r²SCAN+rVV10//rev-vdW-DF2 predicts that HCHO on Mo(110) precovered with 1.7 ethylbenzene molecules per nm² (1.75 nm² cell, PhEt: ethylbenzene) (remark: the same calculation in rev-vdW-DF2 missed its lab check on clean surfaces; the search may have missed a lower arrangement of the layer) has a surface binding energy of the adsorbate, Eb (negative if bound) of -2.66 eV. r²SCAN+rVV10//rev-vdW-DF2 predicts that Ru(cymene)(tmm) adsorbed on Ru(0001) precovered with 3.8 NH per nm² (1.59 nm² cell, cymene: p-cymene, tmm: trimethylenemethane) (remark: the same calculation in rev-vdW-DF2 missed its lab check on clean surfaces) has a surface binding energy of the adsorbate, Eb (negative if bound) of -1.40 eV and a coverage-induced change in adsorption energy from the clean surface (positive if weaker) of 0.88 eV. r²SCAN+rVV10//rev-vdW-DF2 predicts that (CH₃)₂NNH₂ on the (111) surface of rhodium precovered with 9.9 CO species per nm² (periodic surface cell of 1.01 square nanometres) (remark: the same calculation in rev-vdW-DF2 missed its lab check on clean surfaces; the slab's lower magnetic state isn't used) has a surface binding energy of the adsorbate, Eb (negative if bound) of -2.14 eV and a coverage-induced change in adsorption energy from the clean surface (positive if weaker) of -0.15 eV. HSE06-D3//r²SCAN+rVV10 gives Si2H6 adsorbed on aminated monoclinic HfO2(001), with 3.8 bridging NH2 and 3.8 bridging OH per nm² (coverage 0.95 per nm², intact) (remark: not checked against measurements; the surface is metastable, as it has a lower form) an adsorption energy, negative when adsorption is favourable of -0.64 eV. RPBE//rev-vdW-DF2 gives Al(CH3CH(CH2)CH3)3 adsorbed on Al-terminated θ-CuAl2(001) precovered with 1.6 dmap per nm² (1.83 nm² cell, dmap: 1-dimethylamino-2-propoxide) (remark: the same calculation in rev-vdW-DF2 missed its lab check on clean surfaces; the layer rearranges into a higher form than its reference, and a lower one may exist; an adsorbed state may be short-lived; it may split as it lands) a surface binding energy of the adsorbate, Eb (negative if bound) of 1.24 eV and a coverage-induced change in adsorption energy from the clean surface (positive if weaker) of 0.93 eV. rev-vdW-DF2 gives adsorbed CH₂CF₂ on Ir(100) (remark: this method missed its lab check) a surface binding energy of the adsorbate, Eb (negative if bound) of -1.66 eV and a formation energy referenced to gas-phase CH₄, HF and H₂ of 2.07 eV. RPBE-D3//r²SCAN+rVV10 predicts that Hf(NEtMe)4 adsorbed on bare β-Si3N4(0001) (associative (non-dissociative) adsorption at 0.67 nm⁻²) (remark: not checked against measurements; partly dissociated, with a bond stretched by over 18%; the surface is metastable, as it has a lower form) has an adsorption energy, negative when adsorption is favourable of -6.96 eV. rev-vdW-DF2 predicts that AlH3(N(CH3)3) adsorbed on Al/Ni-terminated NiAl(110) precovered with 3.0 Me-amd per nm² (1.64 nm² cell, Me-amd: N,N'-dimethylacetamidinate) (remark: this method missed its lab check on clean surfaces) has a surface binding energy of the adsorbate, Eb (negative if bound) of -0.41 eV. r²SCAN+rVV10 gives H2O2 adsorbed on GaN(0001), with NH2 on three in four of the top Ga atoms and NH3 on the rest (coverage 0.95 per nm², intact) (remark: not checked against measurements; the slab has an unscreened polarization field) an adsorption energy, negative when adsorption is favourable of -0.52 eV.